Computed values

Q: What does LDA give for a neutral Se vacancy (next to 2 Sc and 2 Zr) in Sc2ZrAs2Se2 (Pmmm) (28-atom cell, from the pure elements)?
A: The formation energy is 2.87 eV.

Task: estimate the optB88-vdW result for the point defect Ga_In⁰ (site 1 of 4) in GaIn2P3 (P3m1) (36 atoms per supercell, pure elements as reference) (remark: doubtful: it includes the strain energy of another functional's geometry).
Answer: formation energy -0.57 eV

Q: What does LDA give for a neutral Zn vacancy (site 1 of 4) in MgZn4S4Se (Cm) (30-atom cell, from the pure elements) (remark: doubtful: it includes the strain energy of another functional's geometry)?
A: The formation energy is 3.26 eV.

Q: What does PBE+D3(BJ) give for the point defect In_i⁰ in chalcopyrite copper indium selenide (32 atoms per supercell, pure elements as reference) (remark: doubtful: it includes the strain energy of another functional's geometry)?
A: The formation energy is 2.55 eV.

Task: estimate the MACE-MPA-0 (machine-learned potential) result for a neutral Li-on-As antisite in Li2BiAsO6 (R3) (40-atom cell, from the pure elements).
Answer: formation energy 5.45 eV

Q: What does PBE give for a neutral Be vacancy (next to 3 P) in K2Be2AsP (P-6m2) (24-atom cell, from the pure elements)?
A: The formation energy is 2.01 eV.

Q: What does r2SCAN+D3(BJ)-ATM give for a neutral Mo vacancy in TiMo (Cmmm) (32-atom cell, Ti-rich) (remark: doubtful: it includes the strain energy of another functional's geometry)?
A: The formation energy is 3.01 eV.

Q: What does SevenNet-l3i5 (machine-learned potential) give for a neutral P vacancy (next to 3 Al and 1 In) in In2AlP3 (P3m1) (24-atom cell, from the pure elements)?
A: The formation energy is 3.53 eV.

Task: estimate the r2SCAN result for the point defect Pd_i⁰ in PdTe (palladium monotelluride) (P4_2/m) (32-atom supercell, Te-rich conditions) (remark: doubtful: it includes the strain energy of another functional's geometry).
Answer: formation energy 1.49 eV

Task: estimate the PET-OMat-S (machine-learned potential) result for the point defect Nb_Ni⁰ in NiNbSi (F-43m) (24 atoms per supercell, pure elements as reference).
Answer: formation energy 3.22 eV

Q: What does PBEsol+D3(BJ) give for a neutral As vacancy (site 3 of 5) in In4Ga4As7Sb (Amm2) (32-atom cell, from the pure elements) (remark: doubtful: it includes the strain energy of another functional's geometry)?
A: The formation energy is 2.79 eV.

Q: What does PBE give for a neutral Cl vacancy in InCl (Cmcm) (24-atom cell, In-rich) (remark: doubtful: it includes the strain energy of another functional's geometry)?
A: The formation energy is 0.88 eV.

Task: estimate the r2SCAN result for a neutral As vacancy (site 3 of 4) in Ga4AlPAs4 (P1) (30-atom cell, from the pure elements) (remark: doubtful: it includes the strain energy of another functional's geometry).
Answer: formation energy 3.77 eV

Task: estimate the BLYP result for the point defect Al_i⁰ in ordered In0.5Al0.5N (P3m1) (36 atoms per supercell, pure elements as reference) (remark: doubtful: it includes the strain energy of another functional's geometry).
Answer: formation energy 5.07 eV

Q: What does PBE give for a neutral Mo-on-W antisite (site 2 of 2) in NbW2MoS8 (Pmm2) (24-atom cell, from the pure elements) (remark: doubtful: it includes the strain energy of another functional's geometry)?
A: The formation energy is -0.15 eV.

Task: estimate the MACE-MPA-0 (machine-learned potential) result for the point defect O_i⁰ in ordered Zr0.25Ti0.75O2 (Pm) (24 atoms per supercell, pure elements as reference) (remark: doubtful).
Answer: formation energy 0.87 eV

Q: What does LDA give for the point defect V_Si⁰ (site 4 of 4) in GeSi4C (Imm2) (30 atoms per supercell, pure elements as reference)?
A: The formation energy is 1.96 eV.

Task: estimate the r2SCAN result for the point defect V_Si⁰ (next to 5 Ge and 5 W) in WGeSi (Cm) (36 atoms per supercell, pure elements as reference).
Answer: formation energy 1.77 eV

Task: estimate the MACE-MPA-0 (machine-learned potential) result for the point defect V_O⁰ (site 3 of 4) in SnGeHf2O8 (Cmm2) (24 atoms per supercell, pure elements as reference).
Answer: formation energy 4.17 eV

Q: What does r2SCAN give for a neutral N interstitial in hcp Pd (P63/mmc) (36-atom cell, from the pure elements) (remark: doubtful: it includes the strain energy of another functional's geometry)?
A: The formation energy is 1.16 eV.

Measurements on Ge (Fd-3m) find a vacancy formation energy of 2 eV (quenching).
Task: estimate the MACE-MPA-0 (machine-learned potential) result for a neutral Ge vacancy in diamond-cubic Ge (Fd-3m) (32-atom cell, from the pure elements).
Answer: formation energy 1.77 eV

Task: estimate the SevenNet-l3i5 (machine-learned potential) result for the point defect Se_S⁰ (site 1 of 2) in ordered CdS0.5Se0.5 (P3m1) (32 atoms per supercell, pure elements as reference).
Answer: formation energy 0.03 eV

Q: What does PBE give for the point defect V_Mo⁰ (site 3 of 5) in Mo5WTaP7 (P3m1) (42 atoms per supercell, pure elements as reference)?
A: The formation energy is 2.23 eV.

Q: What does PBE give for the point defect V_Al⁰ (next to 8 Al, 1 Nb, 2 Ta and 1 Ti) in Al9NbTaTi (Fmm2) (36 atoms per supercell, pure elements as reference)?
A: The formation energy is 2.22 eV.

Task: estimate the PET-OMat-S (machine-learned potential) result for the point defect Sn_Ti⁰ in SnTiS3Se (P3m1) (24 atoms per supercell, pure elements as reference) (remark: doubtful: it includes the strain energy of another functional's geometry).
Answer: formation energy 3.23 eV

Task: estimate the PBEsol result for the point defect V_O⁰ (site 1 of 2) in Sn2ZnMgO6 (R3) (40 atoms per supercell, pure elements as reference).
Answer: formation energy 4.03 eV

Task: estimate the PBE+D3 result for the point defect V_In⁰ (site 1 of 3) in ordered In1.5Ga0.5O3 (R3) (40 atoms per supercell, pure elements as reference) (remark: doubtful: it includes the strain energy of another functional's geometry).
Answer: formation energy 8.46 eV

Task: estimate the r2SCAN result for the point defect Ta_Nb⁰ (site 1 of 4) in Nb4TaHfN6 (Pm) (24 atoms per supercell, pure elements as reference).
Answer: formation energy 0.06 eV

Q: What does PBE+D3 give for the point defect V_N⁰ in In4NPAs2 (P1) (32 atoms per supercell, pure elements as reference) (remark: doubtful: it includes the strain energy of another functional's geometry)?
A: The formation energy is 0.37 eV.

Task: estimate the PBE+D3 result for the point defect Ga_In⁰ in ordered In0.5Ga0.5S (R3m) (28 atoms per supercell, pure elements as reference) (remark: doubtful: it includes the strain energy of another functional's geometry).
Answer: formation energy -0.45 eV

Q: What does MACE-MPA-0 (machine-learned potential) give for the point defect V_Ti⁰ in MgTiO3 (magnesium titanium trioxide) (C2/m) (30 atoms per supercell, pure elements as reference)?
A: The formation energy is 12.35 eV.

Q: What does MACE-MPA-0 (machine-learned potential) give for a neutral Ta vacancy in ZrTaB4 (P6/mmm) (24-atom cell, from the pure elements)?
A: The formation energy is 3.43 eV.